{"formula": "W vacancy (V_W) in amorphous Ni₅₅W₄₅", "case": "average over sites", "xc": "PBEsol on r2SCAN geometries", "remark": "not checked against measurements; a learned potential made the glass; only 1 site gave a value; sites were chosen for an easy hop of the host's atom", "E_m (adjacent W atom into the vacancy) [eV]": 0.93}
{"formula": "gaseous MnI(CO)5", "case": "name: pentacarbonyliodomanganese", "xc": "ωB97M-V//ωB97X-D3(BJ)", "remark": "not checked against measurements; the double hybrid and the other functionals disagree", "vertical ionization potential [eV]": 8.42, "adiabatic ionization energy [eV]": 8.17}